When Cl on C's site next to interstitial O in 4H-SiC (P63mc) (4H polytype, charge 0, spin 1/2, on the quasi-cubic site of C, about Cs symmetry, nucleus: Cl with 2 Si at 2.10 to 2.21 Å and 1 O at 2.29 Å, part of the defect, 2.21 Å from the atom with the most spin) is calculated with PBEsol on HSE06 geometries (remark: the isotropic part lacks core polarization; in a test radical the isotropic part was over 25% off the all-electron value), the isotropic part of the ³⁵Cl hyperfine interaction is 85.1 MHz and the b(³⁵Cl) (with A∥ = a + 2b) is 0.38 MHz.
When a substitutional Cl dopant in cubic diamond (C) (charge -1, spin 1, about C2v symmetry, nucleus: Cl with 4 C at 1.73 to 2.08 Å, part of the defect, 2.08 Å from the atom with the most spin) is calculated with PBEsol on HSE06 geometries (remark: the isotropic part lacks core polarization; in a test radical the isotropic part was over 25% off the all-electron value), the isotropic part of the ³⁵Cl hyperfine interaction is 225 MHz and the b(³⁵Cl) (with A∥ = a + 2b) is -16.8 MHz.
When Cl on Si's site in diamond cubic Si (Fd-3m) (charge +2, spin 1/2, about C2v symmetry, nucleus: Cl with 2 Si at 2.39 to 2.47 Å, part of the defect, 2.97 Å from the atom with the most spin) is calculated with DD-PBE0 on HSE06 geometries (remark: the isotropic part lacks core polarization), the isotropic part of the ³⁵Cl hyperfine interaction is 244 MHz and the b(³⁵Cl) (with A∥ = a + 2b) is -0.74 MHz.